First-principles data

Within DFT-PBEsol, a 6-atom Pd cluster on Ru(0001), with a quarter layer of O in hcp hollows (2×2) (unreacted with the surface) (remark: the same calculation in r2SCAN+rVV10 missed its lab check; a larger cell may hold a lower, longer shape; rests on an intact structure that is metastable against reacting with the surface) is found to have an energy of the heaped or upright form less the flat-lying form of 0.79 eV.
O interstitial in 1:4:1 (In:Ga:Zn) amorphous In-Ga-Zn oxide (at a site where it rests at charge 0 as a peroxide ion, with O bonded to Ga at 1.91 Å, Zn at 1.94 Å, and O bonded to Ga at 1.86 Å, In at 2.26 Å, Fermi level at the conduction band minimum, against ½O2) was studied in DFT-HSE06 (remark: a learned potential made the glass; not checked against measurements, and a related check on crystals missed; a single hole may be bound too weakly; one site in one model), where its E_f (q = -1) equals 0.29 eV.